First-principles data

Compound  Space group  Method  Result
Fe6OF11  Cm  r²SCAN+U  site moments (O) 0.24 μB
monoclinic UB4O8  #15  r²SCAN+U  shear modulus 120 GPa; Young's modulus 292 GPa; Poisson ratio 0.21; density 6.11 g/cm³; hydrostatic bulk modulus 167 GPa; universal anisotropy index 0.20
tetragonal MgCaSi  #129  r2SCAN  electrons per atom (filled shells, Si 3p) 4.5; band centre from the valence band top (filled shells, Si 3p) -2.01 eV
rhombohedral PuCa2KO6  #146  r2SCAN  formation energy -2.7 eV/atom
triclinic ZnH2F14As2  #2  r²SCAN+rVV10 shifted to the HSE06 gap  refractive index at 589 nm (at 50° from a) 1.42; refractive index at 589 nm (at 40° from c) 1.42; refractive index at 589 nm (at 35° from b) 1.45
triclinic Ge7Si9  #1  r2SCAN  r2SCAN gap without the coupling 0.72 eV
monoclinic VNbMnO6  #11  r²SCAN+U  volume 12 Å³/atom
orthorhombic GaAu2Ti2  #65  r2SCAN  volume 17 Å³/atom